Calculated properties

ordered Cd0.25Zn0.75S [P-43m] / the Wannier-Mott model (on r2SCAN's masses and permittivity) (remark: by the Wannier-Mott model) / binding energy E_b of the lowest singlet exciton (G₀W₀ bands) 0.0571 eV
orthorhombic ZnSnN2 [Pna21] / r2SCAN+rVV10 / ρ 6.59 g cm⁻³ / ΔE vs. competing phases -107 meV per atom / cohesive energy E_c 3.84 eV per atom
V2Ru3In [P-3m1], (11-20) surface / DFT-r2SCAN / surface formation energy 2.03 J m⁻²
HfCoSi [Pnma] / DFT-r2SCAN / E_f -0.80 eV per atom
Si2N3H [Cmc21] / r2SCAN+rVV10 / net spin moment 0.00 μB/atom
SrAs2O6 [P-31m] / DFT-r2SCAN / B_0 126 GPa
Fe3C-type Pt3Si(021) slab / DFT-r2SCAN / surface formation energy 1.64 J m⁻²
c-In2O3 / DFT-r2SCAN / ρ 7.04 g cm⁻³ / ΔE vs. competing phases -519 meV per atom / cohesive energy E_c 4.51 eV per atom; vs measured: density 7.18 g/cm³ (cubic, 298 K), cohesive energy 4.4626 eV per atom (cubic, 0 K)
Ac6PtTe5 [C2/m] / vdW-DF-cx / net spin moment 0.00 μB/atom
alpha-MnMoO4 / r2SCAN+U / energy gain ΔE of the spin-spiral (SS) state vs. the lowest collinear state 0.0 meV per magnetic atom / spin-spiral twist rate q 0 ° per nm / angle away from parallel or antiparallel alignment for the spiral's nearest rotating spins 0.00 degrees
P2Cl4 [P-1], (110) surface / r2SCAN+rVV10 / surface formation energy 0.10 J m⁻²
CdAlSbS(010) slab [Pca21] / r2SCAN+rVV10 / surface formation energy 0.40 J m⁻²